r2SCAN meta-GGA predicts that PaHfN2 (space group P4/mmm) has a misfit strain for the best symmetry-preserving match to diamond(001) of 5.5 %, a minimum coincidence cell area on a diamond(001) substrate for lattice mismatch up to 2% of 57 Å², an ε_misfit for the best simple lattice match to diamond(001) without symmetry breaking of 5.5 % and a misfit strain for the best simple match to diamond(001) of 5.5 %.